Simulation summary

We ran r²SCAN on SrSnS₃ (space group #167) (remark: without LO-TO splitting) and found that its maximum zone-center phonon frequency (no LO-TO splitting) is 349 cm-1.
We ran PET-OMat-S (machine-learned potential) on LaNi₂Ga₂ (space group #139) (remark: without LO-TO splitting) and found that its maximum zone-center phonon frequency (no LO-TO splitting) is 229 cm-1.